1. Y₂Co₅P₂ [P4/mmm], -3% biaxial strain parallel to (001): PBEsol density of states N(E) averaged over approximately EF ± 0.2 eV 0.649 states/eV per atom, ΔE vs. the undeformed cell 20.38 meV atom⁻¹, avg. in-plane stress (+ = tension) -8.297 GPa
2. Mo3C2 [P4/mbm]: mBEEF density of states N(E) averaged over approximately EF ± 0.2 eV 0.600 states/eV per atom
3. ordered Nb₀.₅Ta₀.₅VC₂ [C2/m]: PBEsol density of states N(E) averaged over approximately EF ± 0.2 eV 0.421 states/eV per atom
4. TiTa₄Cr₅ [P4/mmm]: PBEsol density of states N(E) averaged over approximately EF ± 0.2 eV 1.222 states/eV per atom
5. Cr8Ir [I4/mmm], +3% uniaxial strain along [001], other dimensions held: AM05 density of states N(E) averaged over approximately EF ± 0.2 eV 1.108 states/eV per atom
6. RhPd₃ [C2/m]: HSE06 density of states N(E) averaged over approximately EF ± 0.2 eV 1.141 states/eV per atom, average Fermi velocity 3.155 10⁵ m/s
7. PbHg₂Se₂Te [Immm], constrained to the PbCd₂Se₂Te lattice: LDA density of states N(E) averaged over approximately EF ± 0.2 eV 0.308 states/eV per atom
8. MnPd2Al4 [R-3m], on the lattice of MnNi2Al4: r²SCAN density of states N(E) averaged over approximately EF ± 0.2 eV 0.459 states/eV per atom, spin polarisation of the electronic states near the Fermi level -50.37 %, maximum local spin moment 3.023 Bohr magnetons
9. Ti₅Mg₂ [C2/m], uniaxial [010] strain of +2.25%, laterally clamped: WC density of states N(E) averaged over approximately EF ± 0.2 eV 1.380 states/eV per atom
10. Sc₃S₄ [C2/m], -0.75% biaxial strain parallel to (010): r²SCAN density of states N(E) averaged over approximately EF ± 0.2 eV 0.294 states/eV per atom, ΔE vs. the undeformed cell 1.294 meV atom⁻¹, avg. in-plane stress (+ = tension) -1.202 GPa
11. Ge₂SiC [R3̄m]: rev-vdW-DF2 density of states N(E) averaged over approximately EF ± 0.2 eV 0.234 states/eV per atom
12. Ba₃TaSe₆ [C2/m]: HSE06 density of states N(E) averaged over approximately EF ± 0.2 eV 0.344 states/eV per atom